DFT results

GGA-PBE gives the (0 0 1) facet of Nb in Im-3m (21.5 Å film) a workfunction of 3.6 eV. In experiments on the (001) surface of Nb (Im-3m), the work function is 4.02 eV (bcc, single crystal, (001) face).
SevenNet-l3i5 (machine-learned potential) predicts that a neutral O vacancy defect in a sheet of PbO (36-atom cell, O-rich) has a formation enthalpy of 2.8 eV.
GGA-PBEsol predicts that a freestanding sheet of SnTaS2Se2 in Pm (2 layers) has a workfunction of 5.6 eV.
r²SCAN predicts that a neutral Fe-on-Co antisite in CoFe2 in R32 (24-atom cell, Fe-rich) (remark: doubtful: it includes the strain energy of another functional's geometry) has a formation enthalpy of 2.1 eV.
GGA-PBE predicts that rock-salt SnP in Fm-3m has a Poisson's ratio ν_H in the Hill approximation of 0.282, a v_L (polycrystal) of 4.696 km/s, a S-wave velocity of the polycrystalline material of 2.589 km/s and an elastic-constant Debye temperature T_D of 307.2 K.
PET-OMAD-S (machine-learned potential) predicts that the (1 0 0) facet of InAg2N2I in I-4m2 (4.3 Å film) has a surface energy γ of 0.6 J/m2.
PBE0@PBE predicts that a neutral As-on-Sb antisite (site 1 of 2) in ordered AsSbSe1.5Te1.5 in Cm (30-atom cell) has a calculated largest gap near E_F of 0.890 eV and a calculated energy gap between occupied and unoccupied states of 0.890 eV.
PBEsol+D3(BJ) predicts that GaAl2P2As in Imm2 (remark: doubtful: it includes the strain energy of another functional's geometry) has a ΔH_f of -0.4 eV per atom.
LDA gives a neutral Ti vacancy defect in ordered Zr0.5Ti0.5N in R-3m (28-atom cell) a mean outward displacement of first-shell atoms from the defect site of 0.111 Å and a maximum host-atom displacement of 0.116 Å.
GGA-PBE predicts that the (0 1 0) facet of Al3BP4 in Cm (9.3 Å film) has a mean nearest-neighbor separation of 2.163 Å, a geometric slab thickness excluding atomic radii of 8.264 Å and a shortest nearest-neighbor distance of 1.929 Å.
vdW-DF gives ordered In0.375Ga0.25Al0.375P in Cm a calculated band gap of 1.2 eV.
PBE+D3 predicts that BiSbSeTe2 in R3m has an elastic stiffness constant C33 of 51.89 GPa and an elastic stiffness constant C44 of 35.01 GPa.
GGA-PBEsol gives a Nb substitutional on Ti (next to 6 N) in Ti4CN3 in Pm-3m (25% Nb) a density of states N(E) averaged over approximately E_F ± 0.4 eV of 0.368 states/eV per atom.
MACE-MPA-0 (machine-learned potential) gives ZrW3GeSi4 in Cm a bulk modulus K of 186 GPa.
SevenNet-0 (machine-learned potential) gives Ga2TaScAs2 in F222 a volume of 17 Å^3/atom.
r²SCAN predicts that Au substituting for Co (site 1 of 2) in Co3NiSi8 in Cmmm (1 in 6) has a density of states N(E) averaged over approximately E_F ± 0.4 eV of 0.181 states/eV per atom.
GGA-PBE gives a neutral Hf vacancy defect in a sheet of HfSSe (36-atom cell) a calculated largest gap near E_F of 0.815 eV and a calculated energy gap between occupied and unoccupied states of 0.057 eV.
GGA-PBEsol predicts that Al5P3N2 in R3m (remark: doubtful: it includes the strain energy of another functional's geometry) has a ΔH_f of -0.7 eV per atom.
RPBE predicts that the (0 1 0) facet of ScYN2 in C2/m (8.3 Å film) has a calculated band gap of 0.3 eV.
PBE+U gives CoSO in P3m1 a density of states N(E) averaged over approximately E_F ± 0.2 eV of 0.171 states/eV per atom, a mean Fermi speed of 3.438 10⁵ m/s, a spin polarization near the Fermi level of 57.98 % and a highest spin magnetic moment among all atomic sites of 1.367 Bohr magnetons.
LDA gives a freestanding sheet of SnF4 in I4/mmm (1 layer) a CBM depth below vacuum of 6.9 eV.
LDA predicts that a neutral Cu vacancy in IrCoCuAl3 in P4mm (24-atom cell) (remark: doubtful) has a net spin magnetic moment per cell of 0.010 Bohr magnetons.
PBE+U gives the (1 0 0) facet of rutile TiO2 (9.2 Å film) a CBM depth below vacuum of 4.7 eV. When TiO2 (rutile, P42/mnm) is measured, the electron affinity is 4 eV (single crystal, derived from Au barrier height, assuming effective mass 9 m0, Au Schottky barrier).
rSCAN gives a neutral Al vacancy defect (site 1 of 3) in ordered Al0.75Ga0.25P in Cm (32-atom cell) (remark: doubtful: the moment doesn't fit the electron count, so bands are partly filled on this k-mesh) a net spin magnetic moment per cell of 1.221 Bohr magnetons and a highest spin magnetic moment among all atomic sites of 0.220 Bohr magnetons.